Calculated properties

Compound	Space group	Case	Theory	Remark	Result
(0001) surface of ruthenium with every fcc hollow occupied by one hydrogen atom	-	C atom (in a molecule with no bond to the surface; bonded to H and 2 C; one of 4 alike) of intact adsorbed benzotriazole, surface concentration Γ = 0.99 nm⁻²	PBEsol ΔSCF on r2SCAN+rVV10 geometries	its lab check passed, but had no case like this; a charge-transfer final state, so the main line may lie higher	E_B(C 1s) (E_F = 0, calibrated to one experimental line) 284.23 eV
aqueous acid–base equilibrium [Ti(C2H4NO2)2(OH)2] ⇌ H⁺ + [TiO(C2H4NO2)2(OH)]⁻	-	ligand, in any protonation state: glycinate	DLPNO-CCSD(T)/CBS//B3LYP-D4 plus ωB97M-V/SMD solvation with no outer waters and a literature proton hydration energy	the same calculation in ωB97M-V/SMD missed its lab check; the method's mean absolute error on like measurements is 4.4 log units	pK_a at 25 °C 2.6
antipolar orthorhombic (Pbca) HfO2 co-doped with 6.25 cat.% Sr and 12.5 cat.% Nb	-	zero external stress, random alloy modelled by one Hf26Nb4Sr2O64 SQS	r2SCAN+rVV10	-	effective number of nearest neighbors of Nb 6.4; mean Nb bond length 2.040 Å; effective number of nearest neighbors of Hf 6.7; mean Hf bond length 2.133 Å; effective number of nearest neighbors of Sr 6.8; mean Sr bond length 2.385 Å
initially bare Al(100), after adsorbing 12.6 Br per nm²	-	reaction HBr(g) → Br(surface) + 1/2 H2(g), 1.27 nm² cell	RPBE//r2SCAN+rVV10	r2SCAN+rVV10 missed its lab check; a rebuilt layer, which a real surface needn't reach	integral reaction energy at this coverage, averaged from zero coverage -0.93 eV
amorphous In-Ga-Zn-O (In:Ga:Zn = 2:3:1)	-	Ga atom (bonded to 4 O; to 5 O without the defect; 2.35 Å from the defect) at an O vacancy holding two H (charge +2; as one H on metal and a hydroxyl; the missing O was bonded to 2 In and 2 Ga; nearest metals Ga at 1.9 Å, Ga at 2.4 Å, In at 2.5 Å, In at 3.0 Å and In at 3.4 Å)	r2SCAN	such values missed their lab check; a learned potential made the glass	⁷¹Ga QCC (C_Q) 13.3 MHz; asymmetry parameter η of the electric field gradient tensor 0.84
monoclinic HfO2	P21/c	Sc on Hf's site next to a vacancy of O, on the O site with 3 Hf neighbours at a mean 2.08 Å, net spin 1 μB at charge 0 and 0 μB at charge -1, in a metastable form at charge -1	HISS	-	ΔQ in the one-dimensional configuration coordinate diagram (0/-1) 2.74 amu^½ Å; max. atomic displacement, 0/-1 0.16 Å
Si-terminated tetragonal WSi2(112) with 5.6 I per nm² preadsorbed plus a further adsorbed I atom	-	slab cell with a surface area of 1.24 nm²	RPBE//rev-vdW-DF2	the same calculation in rev-vdW-DF2 missed its lab check on clean surfaces; the surface itself rearranges; the layer rearranges into a higher form than its reference, and a lower one may exist; the layer has a lower arrangement that the search missed; may include a further rebuilding of the surface	ΔE_ads (negative for stable adsorption) -0.57 eV; change in E_ads with respect to the pristine surface (positive = less strongly bound) 1.78 eV
hydroxylated anatase TiO2 (001) facet with 4.7 singly coordinated OH groups per nm²	-	surface Ti atom (bonded to 5 O, and to O of the adsorbate; 1.5 Å below the adsorbate-free surface's top heavy atom) beside the adsorbed product of the step O-TiBr3* + H2O → O-TiBr2(OH)* + HBr (earlier: TiBr4 binds at O-H and loses Br as HBr), surface concentration Γ = 0.78 nm⁻²	r2SCAN on r2SCAN+rVV10 geometries	the real surface's full reconstruction is left out; the product may have lower forms; less sure, as electrons probably drifted into a level that the hole pulls down	Bader charge on Ti in the core-hole state, including the charge of the hole 2.13 e
Pca2₁ ZrO2 with Ge on 3.12% and Sn on 3.12% of the cation sites	-	stress-free, one Zr30GeSnO64 SQS, monodomain, 1 = long axis, 3 = polarization direction with fluorite as the nonpolar reference	HSE06	not checked against measurements	elastic constant C11 278 GPa; elastic constant C22 382 GPa; elastic constant C33 386 GPa; elastic constant C23 126 GPa; elastic constant C13 75 GPa; elastic constant C12 103 GPa
the third transition state in the aqueous cleavage of the Mo-O bond of MoO2(OH)-OMoO2OH (a cluster model of MoO3) by oxalic acid	-	3 further explicit waters, etchant at 1 mol/L, a path on which the metal first binds the new group; at this point: Mo-O breaks	ωB97M-V/SMD//B3LYP-D4	-	Mo-O WBO (bond to leaving group) 0.03; intrinsic atomic orbital partial charge on the central molybdenum atom 1.90 e; leaving-oxygen IAO charge -0.58 e
CrO2Cl2 + SiH(CH3)3 → CrH(O)2Cl + SiCl(CH3)3 (gas-phase ligand exchange)	-	-	r2SCAN-D4//ωB97X-D3(BJ)	not checked against measurements	enthalpic barrier at 298 K from infinitely separated reactants along the singlet reaction path 70.7 kJ mol⁻¹
interstitial H near the interface of HfO2/SiO2 on Si0.75Ge0.25(001) strained to Si	-	0.6 Å into the amorphous SiO2 from interface 4, the lower (001) face of Si0.75Ge0.25 against SiO2, bonded to 2 Si at charge +1, bonded to 1 Si at charge -1, Fermi level at the VBM of Si0.75Ge0.25, against H2 molecules	r2SCAN	one site in one model; not checked against measurements	formation energy for a defect charge of 0 1.19 eV; formation energy for a defect charge of -1 1.50 eV
vanadium interstitial in amorphous W4N	-	seeded in the largest open-volume sites and relaxed, site-averaged	RPBE on r2SCAN geometries	not checked against measurements; a learned potential made the glass	formation energy in the V-rich limit (bulk V reference) 0.11 eV
(Li, Ta)-codoped w-AlN with Li on 16.7% and Ta on 16.7% of cation sites	-	zero external stress, random alloy modelled by one Al32Li8Ta8N48 SQS	HSE06 on r2SCAN+rVV10 geometries	this method missed its lab check	calculated bandgap (counting any defect levels) 1.73 eV
HfZrO4	Pc	W_{Hf}-Ga_{Hf} complex, ordered alloy, lowest-energy configuration for each charge state	r2SCAN	not checked against measurements	(+/0) donor level above the valence band 2.71 eV; pressure coefficient of the (+1/0) charge transition level with respect to the valence band edge 4 meV/GPa; shift per unit pressure of the (+1/0) trap depth measured from the conduction band edge, E_C − E_T 9 meV/GPa
zinc-blende GaAs	F-43m	point defect Mo_{i}, in the most stable geometry along its diffusion pathway	PBEsol	the same calculation in r2SCAN missed its lab check	relaxation volume in charge state 0 6.1 Å^3
bilayer of HfSSe (S-Hf-Se from the bottom) on HfSSe (Se-Hf-S from the bottom) in AcB AcB stacking	-	stacking written from the bottom layer up, anion sites capitalized	optB86b-vdW	not checked against measurements; sensitive to the choice of valence shells	stacking energy relative to AcB CbA -24.81 meV per unit cell; perpendicular distance between facing atomic planes of neighbouring layers 2.961 Å
B3-type ZnS with Cd at 33.3% cation-site occupancy	-	zero external stress, random alloy modelled by one Zn32Cd16S48 SQS	PBEsol	not checked against measurements	a-axis lattice constant 5.508 Å
wurtzite GaN	-	P_{N}-B_{Ga} complex, charge 0, Cs symmetry, local vibrational mode: the 2nd highest of 7	PBEsol at r2SCAN's lattice	may lie within the host's longitudinal optical band	wave number within the harmonic approximation 749 1/cm
bare (111)-oriented iridium surface	-	ordered monolayer of the alcohol C4H10O (R-OH → RO* + ½ H2, R = butyl), Γ = 5.24 molecules nm⁻², 1/cell	BEEF-vdW on rev-vdW-DF2 geometries	not checked against measurements	bare-surface work function Φ_0 5.72 eV
otherwise H-covered Ge(111)	-	reaction I* + H* → HI(g) (recombinative desorption) at two neighbouring top atoms (Ge-I and Sn-H), 1.25 nm² cell	HSE06-D3(BJ)//r2SCAN+rVV10	r2SCAN+rVV10 missed its lab check on barriers; no saddle was found	forward activation energy 2.45 eV
free-standing ZrO2 slab (parent phase: polar orthorhombic Pca21, orientation: (001), cation layers: 6)	-	c as the polar axis, (1×2) cell, adsorbates: 2 OH⁻ (positive face) and 2 H⁺ (negative face), defects per 53 Å² cell: 1 Ca_Zr and 1 V_O, dopant site: outermost cation layer at the positive polar face	r2SCAN on r2SCAN+rVV10 geometries	not checked against measurements; the doped film is only metastable; sensitive to the arrangement of H	Δ[E_vac(+P face) − E_vac(−P face)] on doping 0.85 eV
B_i in amorphous TaC	-	seeded in the largest open-volume sites and relaxed, site-averaged	PBEsol on r2SCAN geometries	not checked against measurements; a learned potential made the glass; the glass settled further at some sites	formation energy in the B-rich limit (bulk B reference) -0.01 eV
Ge4SeS3	P-1	Ga on Ge's site, an ordered alloy, on the 2i site with 3 S neighbours at a mean 2.44 Å	HSE06	not checked against measurements	maximum stable charge state 1 e; minimum stable charge state -1 e
O-vacancy defect near the interface between Si2N2O and Si(001)	-	distance to interface 1 = 1.9 Å, in a-Si2N2O, Si coordination number 2	HISS	one site in one model; the same calculation in HSE06 missed its lab check	U_eff = E(q+1) + E(q−1) − 2E(q) at q = +1 -2.57 eV
Si2CN4	Aea2	point defect La_{C}	G₀W₀@r2SCAN + r2SCAN relaxation energies	less sure for a partly filled d or f shell; the carriers may be the host's own; a charge may not be stable; the host's gap may be too narrow; not converged with the cell's size; not checked against measurements	(−/2−) double acceptor level above the valence band 5.66 eV
h-BN-like ZnO with 8.33% Ca substitution on the cation sublattice, layers constrained to be planar	-	in-plane lattice fixed to that of wurtzite (0001) at +1% biaxial strain, one Zn44Ca4O48 special quasirandom structure	HSE06 on r2SCAN+rVV10 geometries	this method missed its lab check	calculated bandgap (counting any defect levels) 3.10 eV
aqueous cleavage of the Si-O bond of Si(OH)2-O in the ring Si(OH)2O(SiH2O)3 (a cluster model of SiO2) by HF2⁻ with NH4⁺	-	associative mechanism, 3 additional explicit waters, preformed etchant complex at 1 mol/L	LC-ωPBE-D3(BJ)/SMD//B3LYP-D4	this method missed its lab check; in ωB97M-V/SMD it lies below a neighboring minimum, so is no barrier from that side	relative Gibbs energy of TS2 (hydrogen transfer, 25 °C, separated reactants as zero) 39.5 kJ mol⁻¹
c-Si	-	Zn_{Si}-S_{Si} complex, spin state with total moment 1 μB for defect charge +1 and 0 μB for defect charge 0	HSE06 + one-dimensional multiphonon theory	the carrier changes its orbital on the way; from an extrapolated curve; such values missed their lab check badly, and real capture can be far faster	direct nonradiative multiphonon hole capture cross section at room temperature, initial charge state 0 1.4e-14 cm²; direct nonradiative multiphonon hole capture cross section at T = 150 K, initial charge state 0 1.7e-14 cm²; direct nonradiative multiphonon hole capture cross section at T = 450 K, initial charge state 0 1.1e-14 cm²; direct multiphonon hole capture coefficient at room temperature for the defect in charge state 0 2.1e-07 cm³/s; E_a(σ_p) near 300 K, q = 0 before capture -0.01 eV
bixbyite In2O3	Ia-3	Si_{In}-Al_{In} complex, charge +1, C1 symmetry, local vibrational mode: the highest of 8 found about its light atoms, mainly a stretch of O-Si	r2SCAN	the structure may be metastable in r2SCAN; the defect has a further local mode, which wasn't calculated	mode kinetic energy fraction on the defect Si 0.45; mode kinetic energy fraction on O at 1.67 Å from the defect's Si 0.38; mode kinetic energy fraction on O at 1.69 Å from the defect's Si 0.05; mode kinetic energy fraction on O at 1.70 Å from the defect's Si 0.05; angle between ⟨111⟩ and the displacement of the defect Si atom 19 degrees
H-passivated diamond(111)	-	reaction SiH3(g) + H* → SiH4(g) (abstraction by a radical) at a surface C atom, in-plane supercell area 0.88 nm²	transition-state theory on RPBE//r2SCAN+rVV10	r2SCAN+rVV10 missed its lab check on barriers	log10 of the reaction rate per free site in s⁻¹ from the gas at 1 Torr and 700 °C 0.8; log10 of the reaction rate per free site in s⁻¹ from the gas at 1 Torr and 900 °C 1.5; log10 of the reaction rate per free site in s⁻¹ from the gas at 1 Torr and 1100 °C 2.0
Ga-substituted cubic ZnS (F-43m) ([Ga] = 4.0×10²⁰ cm⁻³, 1.56% of Zn sites)	-	periodic dopants in charge state q = 0, undoped lattice parameters from r2SCAN, w/o SOC	LAK on r2SCAN geometries	not checked against measurements	calculated ⟨E⟩ − E_v of the majority-spin impurity band in the bandgap 2.70 eV; calculated lower edge of the majority-spin in-gap impurity band relative to the VBM 2.55 eV; calculated highest energy of the dopant-induced gap band in the majority spin channel with respect to the VBM 2.74 eV; majority-spin in-gap impurity band (IB) filling factor 100 %; proportion of the impurity-induced majority-spin gap states residing on gallium 40 %; projection of the spin-up (majority) in-gap impurity band onto the atoms adjacent to Ga 46 %